Simulation summary

| compound | symmetry | case | functional | static relative permittivity |
|---|---|---|---|---|
| ordered Ba$_{0.5}$Sr$_{0.5}$O | R-3m | biaxial ε$_∥$ = -4.5%, (0001) plane | PBEsol+D3(BJ) | 29.7 |